ZrMoFe$_4$ in F-43m
functional: r2SCAN
NN Fe–Fe separation: 2.44 angstrom
Mo–Fe nearest-neighbor distance: 2.88 angstrom
Zr–Fe nearest-neighbor distance: 2.88 angstrom

LaRhPdGa$_2$ in I-4m2
functional: r2SCAN
Pd–Ga nearest-neighbor distance: 2.49 angstrom
Rh–Ga nearest-neighbor distance: 2.49 angstrom
La–Ga nearest-neighbor distance: 3.29 angstrom

La$_2$Pd$_3$Al$_5$ in Ibam
functional: r2SCAN
Pd–Al nearest-neighbor distance: 2.54 angstrom
La–Pd nearest-neighbor distance: 3.19 angstrom

CrCo$_2$Pd$_6$ in Fmmm
functional: r2SCAN
Co–Pd nearest-neighbor distance: 2.60 angstrom
Cr–Pd nearest-neighbor distance: 2.64 angstrom

Sr$_4$Ti$_3$NbO$_{12}$ in Im-3m
functional: r2SCAN+U
Ti–O nearest-neighbor distance: 1.97 angstrom
Nb–O nearest-neighbor distance: 1.98 angstrom
Sr–O nearest-neighbor distance: 2.79 angstrom

Gd$_2$SnAt$_2$ in P-3m1
functional: r2SCAN+rVV10
Gd–Sn nearest-neighbor distance: 3.07 angstrom
Gd–At nearest-neighbor distance: 3.28 angstrom

CrAu8Zn2 in C2/m
functional: r2SCAN
Au–Zn nearest-neighbor distance: 2.69 angstrom
Cr–Au nearest-neighbor distance: 2.79 angstrom

C$_{16}$H$_{17}$BrO$_4$ in P2$_1$
functional: r2SCAN+rVV10
C–H nearest-neighbor distance: 1.08 angstrom
C–O nearest-neighbor distance: 1.21 angstrom
NN C–C separation: 1.36 angstrom
C–Br nearest-neighbor distance: 1.91 angstrom

Na$_2$CaPuBr$_8$ in P2/m
functional: r2SCAN+rVV10
Pu–Br nearest-neighbor distance: 2.75 angstrom
Ca–Br nearest-neighbor distance: 2.78 angstrom
Na–Br nearest-neighbor distance: 2.82 angstrom

Ba$_2$Zn$_3$F$_{10}$ in C2/m
functional: r2SCAN
Zn–F nearest-neighbor distance: 1.97 angstrom
Ba–F nearest-neighbor distance: 2.64 angstrom

Ba$_2$Rh$_2$Ir$_3$B$_4$ in Fmmm
functional: r2SCAN
Ir–B nearest-neighbor distance: 2.16 angstrom
Rh–B nearest-neighbor distance: 2.20 angstrom
Ba–B nearest-neighbor distance: 3.10 angstrom

Ba$_4$RhI$_3$ in P2/c
functional: r2SCAN+rVV10
Ba–Rh nearest-neighbor distance: 2.89 angstrom
Ba–I nearest-neighbor distance: 3.47 angstrom

Nb$_6$Ru$_2$Al in C2/m
functional: r2SCAN
NN Nb–Nb separation: 2.68 angstrom
Nb–Ru nearest-neighbor distance: 2.72 angstrom
Ru–Al nearest-neighbor distance: 2.75 angstrom

Fe$_2$Cr$_3$O$_{12}$ in P-1
functional: r2SCAN+U
Cr–O nearest-neighbor distance: 1.55 angstrom
Fe–O nearest-neighbor distance: 1.87 angstrom

Ag$_5$Zn$_4$Ga$_2$ in C2/m
functional: r2SCAN
Ag–Zn nearest-neighbor distance: 2.73 angstrom
Ag–Ga nearest-neighbor distance: 2.74 angstrom
Zn–Ga nearest-neighbor distance: 2.76 angstrom

Pt₆RhSc in P4/mmm, no. 123
functional: r2SCAN
NN Pt–Pt separation: 2.75 angstrom
Rh–Pt nearest-neighbor distance: 2.78 angstrom
Sc–Pt nearest-neighbor distance: 2.78 angstrom

Rb$_2$In$_7$Bi in P-4m2
functional: r2SCAN
NN In–In separation: 2.89 angstrom
In–Bi nearest-neighbor distance: 3.07 angstrom
Rb–In nearest-neighbor distance: 3.87 angstrom

CrRhPt14 in P4/mmm
functional: r2SCAN
Cr–Pt nearest-neighbor distance: 2.74 angstrom
NN Pt–Pt separation: 2.74 angstrom
Rh–Pt nearest-neighbor distance: 2.75 angstrom

SrAu$_2$In in P6$_3$/mmc
functional: r2SCAN
Au–In nearest-neighbor distance: 2.85 angstrom
Sr–Au nearest-neighbor distance: 3.24 angstrom

Cs$_2$TlRhBr$_6$ in Fm-3m
functional: r2SCAN+rVV10
Rh–Br nearest-neighbor distance: 2.50 angstrom
Tl–Br nearest-neighbor distance: 3.03 angstrom
Cs–Br nearest-neighbor distance: 3.92 angstrom

LuHfH$_4$ in P4/mmm
functional: r2SCAN
Hf–H nearest-neighbor distance: 2.04 angstrom
Lu–H nearest-neighbor distance: 2.14 angstrom

La10Si8N3 in P-62m
functional: r2SCAN
NN Si–Si separation: 2.36 angstrom
La–N nearest-neighbor distance: 2.40 angstrom
La–Si nearest-neighbor distance: 3.11 angstrom

Tl$_3$PaBr$_7$ in Cm
functional: r2SCAN+rVV10
Pa–Br nearest-neighbor distance: 2.79 angstrom
Tl–Br nearest-neighbor distance: 3.08 angstrom

Nb3Ru3Pd2 in Pmmm
functional: r2SCAN
Nb–Ru nearest-neighbor distance: 2.66 angstrom
Ru–Pd nearest-neighbor distance: 2.76 angstrom